Calculated properties

* SiH2 adsorbed on Ir(211): optB88-vdW//rev-vdW-DF2 (remark: the same calculation in rev-vdW-DF2 missed its lab check; some starts fell apart, so it may be short-lived) formation energy referenced to gas-phase SiH₄ and H₂ -1.83 eV
* SiCl2F adsorbed on Si-terminated ZrSi2(021) (axes c < a < b): r2SCAN+rVV10//rev-vdW-DF2 (remark: the same calculation in rev-vdW-DF2 missed its lab check) formation energy relative to HF(g), SiH₄(g), HCl(g) and H₂(g) -4.13 eV
* oxygen interstitial (O_i) in a-In-Ga-Zn-O with In:Ga:Zn = 3:2:1, at a site where it rests at charge 0 as a peroxide ion, with O bonded to Ga at 1.93 Å, In at 2.28 Å, and O bonded to In at 2.25 Å, Fermi level at the conduction band minimum, against ½O2: HSE (remark: a learned potential made the glass; not checked against measurements, and a related check on crystals missed; a single hole may be bound too weakly; one site in one model; a lower form of another sort isn't counted) E_f (q = -1) 0.90 eV
* N on O's site in amorphous In-Ga-Zn oxide (In:Ga:Zn = 1:2:1), at an O site originally bonded to Zn at 1.87 Å, Zn at 1.91 Å, In at 1.99 Å, Fermi level at the conduction band minimum, against ½N2 and ½O2: r²SCAN (remark: a learned potential made the glass; not checked against measurements, and a related check on crystals missed; one site in one model) E_f (q = -1) 3.72 eV
* SiBr₂CH₃ adsorbed on C49 TiSi₂(021) with Si termination (a < c < b setting): rev-vdW-DF2 (remark: this method missed its lab check) formation energy relative to CH₄(g), SiH₄(g), HBr(g) and H₂(g) -2.35 eV
* Co(cyclo[CCHCHCHCH])(CO)2 adsorbed on Al/Co-terminated CoAl(110): optB88-vdW//rev-vdW-DF2 (remark: the same calculation in rev-vdW-DF2 missed its lab check) formation energy (reference phases: Co(s), CH₄(g), H₂O(g), H₂(g)) 7.18 eV
* H interstitial near the amorphous HfO₂/monolayer WSe₂ interface, 0.4 Å into the monolayer WSe2 from interface 1, bonded to 1 O at charge +1, bonded to 1 Hf at charge -1, Fermi level at the VBM of monolayer WSe2, against H2 molecules: r2SCAN+rVV10 (remark: one site in one model; its depth differs with its charge; not checked against measurements) E_f (q = +1) -0.43 eV, E_f (q = -1) 1.50 eV
* substitutional F at the O site in a-InGaZnO with In:Ga:Zn = 1:3:6, O site with d(O–Ga) = 1.87 Å and d(O–Zn) = 1.97, 2.05, 2.05 Å in the defect-free cell, εF at CBM, μ = ½E(F₂) and ½E(O₂): HSE06 (relaxed in HSE06) (remark: a learned potential made the glass; not checked against measurements; one site in one model; includes a lasting rearrangement of the glass) E_f (q = +1) -0.59 eV
* Cl on O's site in amorphous In-Ga-Zn oxide (In:Ga:Zn = 1:3:2), at an O site originally bonded to Ga at 1.85 Å, In at 2.06 Å, In at 2.12 Å, Zn at 2.47 Å, Fermi level at the conduction band minimum, against ½Cl2 and ½O2: HSE06 (relaxed in HSE06) (remark: a learned potential made the glass; not checked against measurements; one site in one model) E_f (q = +1) 2.75 eV
* SiH₂Br adsorbed on the Si-terminated (101̄1) surface of hexagonal MoSi₂: optB88-vdW//rev-vdW-DF2 (remark: the same calculation in rev-vdW-DF2 missed its lab check; some starts fell apart, so it may be short-lived) E_f [SiH₄(g)/HBr(g)/H₂(g) reference] -1.49 eV
* adsorbed SiH₃SiH₂SiH₂ on the Si-terminated (011) facet of PtSi (axes chosen so that b < a < c): RPBE//rev-vdW-DF2 (remark: the same calculation in rev-vdW-DF2 missed its lab check) formation energy referenced to gas-phase SiH₄ and H₂ -0.27 eV
* Ti(cyclo[CCHCHCHCH])(N(CH3)2)3 adsorbed on N/Ti-terminated TiN(100): r2SCAN+rVV10//rev-vdW-DF2 (remark: the same calculation in rev-vdW-DF2 missed its lab check) formation energy (reference phases: Ti(s), CH₄(g), NH₃(g), H₂(g)) 8.33 eV